Task: estimate the r2SCAN+rVV10 with HSE06 band edges result for antisite La on the Sb sublattice (LaSb) in LaSbS2Br2 [P2_1/c, no. 14] (crystallographic site 4e, x/a = 0.23, y/b = 0.05, z/c = 0.96) (remark: further charges may be stable).
Answer: charge-state transition level (2+/0) referenced to the VBM 0.87 eV and charge-state transition level (2+/0) under the CBM 2.12 eV

Q: What does r2SCAN with HSE06 band edges give for Y-site Er (ErY) in Y3ScO6 [Cmc2_1, no. 36] (8b site (0.2, 0.39, 0.05), under growth conditions most favorable to the defect)?
A: The formation energy (E_F = E_g/2) is 0.11 eV.

Q: What does PBE0 give for Sn on Ga's site next to Sn on In's site in InGaZnO4 [P2/m] (an ordered alloy)?
A: The binding energy ((Sn_Ga-Sn_In)[2+] from Sn_Ga[1+] + Sn_In[1+], energy released on pairing) is -0.34 eV.

Task: estimate the r2SCAN with HSE06 band edges result for K on Ba's site in BaGa(BO3)F2 [P63/m] (remark: further charges may be stable).
Answer: N_unpaired (q = 0) 1 and N_unpaired (q = -1) 0.00